Simulation summary

r²SCAN predicts that the (100) surface of Co2NiAl5 [I4mm] (4.0 Å film) has a mean distance to the nearest neighbour of 2.403 Å, a distance between the film's outermost nuclei of 2.646 Å and a shortest distance between two atoms of 2.352 Å.